Simulation summary

compound	symmetry	system	method	remark	result
monoclinic Ti3VB4	#8	-	DFT (r2SCAN)	-	mean atomic volume 10.2 Å^3/atom
Ag3InP2O8	C2/m	+1.5% biaxial strain in the (001) plane	DFT (PBEsol)	-	strain energy 1.542 meV atom⁻¹; average in-plane stress (tensile positive) 1.403 GPa
Ti2Nb2Ge3	R-3m	-	DFT (r2SCAN)	-	electronic density of states near the Fermi level (within about 0.2 eV) 0.351 states/eV per atom
tetragonal La2RhPt3Sn4	#115	under 2 GPa pressure	v2-sregTM	-	electronic density of states near the Fermi level (within about 0.2 eV) 0.634 states/eV per atom
Pb4SrTe5	R-3m	+1.6% biaxial strain in the (0001) plane, other dimensions held	SCAN	-	computed band gap E_g 1.22 eV
rhombohedral Hf3Zr3PtLi	#146	-	DFT (LDA)	doubtful: it includes the strain energy of another functional's geometry	enthalpy of formation -0.12 eV per atom
rhombohedral InGaAl3Sb5	#160	-1.5% (0001) biaxial strain	DFT (PBEsol)	doubtful: the gap is so narrow that the bands may be inverted	directional harmonic mean hole mass ⟨1/m_h*⟩⁻¹ 0.115 m_e
rhombohedral Ta5V2	#166	-	EV93	-	computed band gap E_g 0.00 eV
tetragonal NaCuBi2O2S2	#115	-	WC	-	computed direct gap E_g,dir 0.822 eV
rhombohedral Ca4NiO6	#167	-	DFT (r2SCAN)	doubtful	directional harmonic mean hole mass ⟨1/m_h*⟩⁻¹ 3.085 m_e
orthorhombic Cs4Au2SbP	#38	-	DFT (PBEsol)	-	shear sound speed (polycrystalline) 0.946 km/s; θ_D^el 95.02 K
cubic BeZrIrAl	#215	-	DFT (LDA)	-	electronic density of states near the Fermi level (within about 0.4 eV) 0.543 states/eV per atom
tetragonal TiCoNiAl	#131	-	optB86b-vdW	doubtful: it includes the strain energy of another functional's geometry	energy relative to the F-43m ordering 84.10 meV atom⁻¹
hexagonal EuPt5	#191	-	DFT (PBEsol)	doubtful: the average over energy may be far from the value at the Fermi level itself, and can even change the other way	electronic density of states near the Fermi level (within about 0.2 eV) 2.030 states/eV per atom
La4AgAuPb4	Cm	-	PET-OMAD-S (machine-learned potential)	-	bulk modulus B 57 GPa
monoclinic FeCd2SeTe2	#12	-	MACE-MPA-0 (machine-learned potential)	-	enthalpy of formation -0.13 eV per atom